Simulation summary

At the scalar-relativistic r²SCAN level, a pair of neutral V and Zn atoms in vacuum (spin-polarized (unrestricted), lowest state found) shows a ⟨S²⟩ at 0.6 Å of 3.77, a ⟨S²⟩ at 0.7 Å of 3.77, a ⟨S²⟩ at 0.8 Å of 3.77, a ⟨S²⟩ at 0.9 Å of 3.77, a ⟨S²⟩ at 1 Å of 3.76 and a ⟨S²⟩ at 1.1 Å of 8.76. According to RPBE-D3//r²SCAN+rVV10, aniline adsorbed on amorphous Al2O3 with 7.2 F per nm² (coverage 0.90 per nm², intact) (remark: not checked against measurements; one small patch, and a learned potential made the glass; the surface is metastable, as it has a lower form; a bond of the surface opens) has a ΔE_ads (negative means binding) of -1.94 eV. At the r²SCAN-D4//ωB97X-D3(BJ) level, electron-impact ion-pair formation from gas-phase InH2Cl giving InH2⁺ and Cl⁻ (remark: not checked against measurements) shows a reaction threshold energy from thermochemistry at 0 K of 7.39 eV. At the PBEsol on rescaled r²SCAN geometries level, a free-standing 0.78 nm thick (111) film of RuAl (Pm-3m) (9 atomic layers, both faces Al-terminated, with 6.5 N atoms/nm² adsorbed in an ordered layer on the top face, 300 K, current along [10-1]) (remark: not checked against measurements) shows a ballistic conductance divided by width (Gb/W) of 4.68 G₀/nm, a ballistic conductance per unit area of 0.469 ×10¹⁵ S/m², an area-normalized ballistic conductance relative to bulk of 0.342, a conductivity relative to bulk at the same constant relaxation time of 0.156 and a G_bal/G_bal,clean along the same crystal direction of 0.902. According to r²SCAN+rVV10, a free-standing (011) film of 8 cation layers cut from polar orthorhombic (Pca21) Hf0.5Zr0.5O2 (polar axis c, Hf and Zr in alternate planes, with 3 H2O taken up on each face per 37 Å² cell) (remark: not checked against measurements) has an out-of-plane distance between metal-ion layers 7 and 8, numbered from the positively poled face of 1.820 Å. At the DFT-LDA level, polar Pca2₁ Hf0.5Zr0.5O2 containing Mg on 6.25% of cation sites together with compensating O-site vacancies on 3.12% of O sites (film orientation (001), biaxial strain +2%, alloy model: one Hf15Zr15Mg2O62 SQS, domain state: single, tensor axes: 1 = long axis, 3 = P direction from the fluorite reference) (remark: not checked against measurements) shows a C44 of 73 GPa, a C55 of 71 GPa and a C66 of 93 GPa. At the r²SCAN+rVV10 level, tetrakis(dimethylamido)hafnium adsorbed on a full inhibitor layer of butylphosphonic acid (bound by BuPO3H2 → PC4H10O3* + ½ H2; 5.4 per nm²) on clean W(110) (cell footprint 1.48 nm²) shows a nearest-neighbour distance from the molecule's Hf to inhibitor H of 3.14 Å, an elevation of the precursor's Hf above the highest non-hydrogen atom of the undisturbed layer of 3.0 Å and a net Bader charge of the adsorbed molecule of 0.02 e. According to ωB97X-D3(BJ), gaseous Nb(SiH3)F4 (name: tetrafluoro(silyl)niobium) has a Hirshfeld charge of the niobium atom of 0.95 e, a net charge on the silyl ligand from Hirshfeld analysis of -0.01 e, a lowest net atomic charge on F from Hirshfeld population analysis of -0.24 e and a maximum Hirshfeld atomic charge q_max(F) of -0.23 e. According to PBE0-D3(BJ)//ωB97X-D3(BJ), the gas-phase dissociative electron attachment e⁻ + InMe(NMe2)2 → InMe(NMe2)⁻ + NMe2 (remark: not checked against measurements) has a reaction threshold energy from thermochemistry at 0 K of 0.78 eV. At the r²SCAN level, nickel at an interstitial site (Ni_i) in β-gallium sesquioxide (No. 12) (most stable configuration on the diffusion path) (remark: a rival form or path lies close; not checked against measurements) shows a defect relaxation volume in charge state +2 at EF = E_VBM of 15.1 Å3 and a relaxation volume of the defect with charge +2, electron chemical potential at the CBM of 29.5 Å3. According to HSE06+rVV10 on r²SCAN+rVV10 geometries, Re adatom on pristine freestanding monolayer h-BN (remark: the same calculation in r2SCAN+rVV10 missed its lab check; a second code binds it more weakly) has a binding energy at the most stable site, relative to the free atom (positive = bound) of 0.21 eV and a transition-state energy for penetration relative to the free atom of 5.13 eV. At the CCSD(T)//ωB97X-D3(BJ) level, the gas-phase DEA pathway of InCl2(OH) with InCl2⁻ as the ionic fragment and OH as the neutral fragment (remark: not checked against measurements) shows a reaction threshold energy from thermochemistry at 0 K of 0.20 eV. At the dielectric-dependent r²SCAN hybrid on r²SCAN geometries level, As on Si's site at the 90° Shockley partial in Si (Fd-3m) (Burgers vector 1/6⟨112⟩, line along ⟨110⟩, glide plane (111), core structure: glide set, with the double-period reconstruction, one defect per 15.4 Å of line) (remark: the same calculation in r2SCAN missed its lab check) shows a dislocation binding energy of the defect with charge +1, positive if attractive of 0.15 eV. According to transition-state theory on optB88-vdW//r²SCAN+rVV10 (no better than guessing on published processes), the initial uptake of MoCl5 after the inhibitor 3-hexyne (100 Pa; a full layer wherever it stays) on bare Mo(110) vs. AlN(0001) with θ(NH2) = 0.75 and θ(NH3) = 0.25 per top Al atom (precursor partial pressure 10 Pa) (remark: r2SCAN+rVV10 missed its lab check on sticking probabilities; first steps on ideal surfaces, not a film's selectivity; the limits are for a further step that takes 1 s or no time; this approach missed its lab check on selectivity; uptake on AlN may be too low; uptake on Mo(110) is rough) has a minimum log10 ratio of the uptake rate on Mo(110) to that on AlN at 400 °C of -1.3, a minimum log10 ratio of the uptake rate on Mo(110) to that on AlN at 550 °C of -3.4, an upper bound on log10 of the uptake-rate ratio, Mo(110) to AlN, at 400 °C of 3.3 and an upper bound on log10 of the uptake-rate ratio, Mo(110) to AlN, at 550 °C of 3.2. According to HISS, a mercury dopant on a zirconium site (Hg_Zr) in monoclinic zirconium(IV) oxide (No. 14) (μ_tot(q = -1) = 1 μB, μ_tot(q = -2) = 0 μB) (remark: one charge is never the lowest (negative U); such values missed their lab check) has a Franck–Condon shift dFC in charge state -1, from the geometry of charge state -2 of 1.00 eV, a dimensionless Huang–Rhys coupling constant S for the defect relaxing in charge state -1 from its charge -2 geometry of 26, a 1D effective phonon energy ħΩ, charge -1, -1/-2 CCD of 32 meV, a Franck–Condon shift dFC in charge state -2, from the geometry of charge state -1 of 1.17 eV, a dimensionless Huang–Rhys coupling constant S for the defect relaxing in charge state -2 from its charge -1 geometry of 29 and a 1D effective phonon energy ħΩ, charge -2, -1/-2 CCD of 35 meV. At the LAK ΔSCF on r²SCAN geometries level, a Zn atom (with a share of the trapped electrons; neighbours O at 2.00, 2.03 and 2.24 Å; nearest metal Zn at 2.64 Å; 1.71 Å from the defect) at an O vacancy (charge 0; the missing O was bonded to 1 In and 3 Zn; nearest metals Zn at 1.5 Å, Zn at 1.7 Å, Zn at 1.7 Å, Zn at 2.7 Å and In at 3.0 Å) in amorphous indium-zinc oxide (1:1 In:Zn) (remark: not checked against measurements; a learned potential made the glass; it may ionize in a larger cell; includes a lasting rearrangement of the glass) shows a Zn 2p chemical shift in binding energy, referenced to the average of all Zn sites in the defect-free film of -0.17 eV. According to a mean-field microkinetic model on rev-vdW-DF2 (worse than guessing on published processes), MoBr4/SiH3N(CH3)2 thermal ALD of Mo3Si (MoBr4 dosed first) on Si-terminated Mo3Si(110) (doses: 10 Pa for 2 s then 100 Pa for 10 s, with 5 s purges) (remark: this model missed its lab check; growth from the precursor alone may be false; some by-products' volatility is assumed; saturation is unsure, as dense layers rebuild the surface; self-limited growth, off the film's composition, with solid C favoured; the amount may depend on the film's assumed reach) has a net Mo GPC at 300 °C of 16 atoms/nm², a net Si GPC at 300 °C of 32 atoms/nm², a net Mo GPC at 400 °C of 19 atoms/nm² and a net Si GPC at 400 °C of 39 atoms/nm². According to scalar-relativistic r²SCAN, an isolated pair of neutral Mg and Si atoms (lowest electronic state found) has a HOMO energy at 0.35 Å of -5.23 eV, a HOMO energy at 0.4 Å of -5.63 eV, a HOMO energy at 0.45 Å of -6.06 eV, a HOMO energy at 0.5 Å of -6.33 eV, a HOMO energy at 0.6 Å of -5.85 eV and a HOMO energy at 0.7 Å of -5.46 eV. According to PBE0-D3(BJ)//ωB97X-D3(BJ), the gas-phase dissociative ionization e⁻ + MoCl4(OEt) → MoCl4⁺ + OEt + 2 e⁻ (remark: not checked against measurements; a structure keeps a stray imaginary mode) has a reaction threshold energy from thermochemistry at 0 K of 10.97 eV. At the r²SCAN+rVV10 on rescaled rev-vdW-DF2 geometries level, near-surface H diffusion into the Si-terminated NiSi2(111) slab (2.0 × 10¹⁴ H atoms/cm², migration from the most favorable site no deeper than 2.58 Å to the most favorable one 2.58–5.16 Å deep) (remark: not checked against measurements) shows a zero-point-exclusive overall barrier height of 0.74 eV. According to HSE06 on r²SCAN geometries, an In atom (bonded to 5 O and 1 H; to 5 O without the defect; 2.24 Å from the defect) at an O vacancy holding one H (charge -1; as H on metal; the missing O was bonded to 2 Ga and 1 Zn; nearest metals In at 2.0 Å, In at 2.1 Å, In at 2.4 Å, Ga at 2.8 Å and Ga at 3.5 Å) in amorphous InGaZnO4 (remark: such values missed their lab check, which had only other elements; a learned potential made the glass; it may ionize in a larger cell; metals trap two of the electrons, and in HSE06 such forms are almost never as stable as charge +1) has a quadrupole coupling constant C_Q of ¹¹⁵In of -178 MHz. According to HSE06 on r²SCAN+rVV10 geometries, polar Pca2₁ Hf0.5Zr0.5O2 containing Yb on 12.5% of cation sites together with compensating O-site vacancies on 3.12% of O sites (zero stress, single Hf14Zr14Yb4O62 SQS, lowest-energy unconstrained switching path found, 32 f.u. reversed) (remark: 4f levels left out) has a theoretical band gap (at the transition state) of 5.2 eV. At the LC-ωPBE-D3(BJ)/SMD//B3LYP-D4 with no outer waters level, the aqueous conversion of [Al(C6H13NO4)(OH)(H2O)4]²⁺ (octahedral, singlet, ligand bound by 1 carboxyl O, protonated at alcohol O ×2 and amine N) to [Al(C6H12NO4)(H2O)2]²⁺ (octahedral, singlet, ligand bound by 2 alcohol OH, 1 amine N and 1 carboxyl O, protonated at coordinated alcohol O ×2) (balanced by liquid water; ligand, in any protonation state: bicinate) (remark: not checked against measurements) shows a standard Gibbs energy change (ΔG°, 25 °C) of -28.4 kJ mol⁻¹. According to r²SCAN + Boltzmann transport with a constant mean free path, Zr5Sn3S (No. 193) (structure optimized with r2SCAN) (remark: this method missed its lab check; a component's sign depends on the scattering that is assumed; the bands' parts of the mean Hall coefficient nearly cancel, so unequal scattering could change even its sign; so anisotropic that a polycrystal's value can lie far from the mean) has a low-field Hall coefficient R0 for H ∥ a at T = 295 K of -0.376 ×10⁻¹⁰ m³/C, a low-field ordinary Hall coefficient RH at 295 K for B ∥ c of 1.67 ×10⁻¹⁰ m³/C and a low-field ordinary Hall constant at 295 K, averaged over field directions (positive if hole-like) of 0.307 ×10⁻¹⁰ m³/C.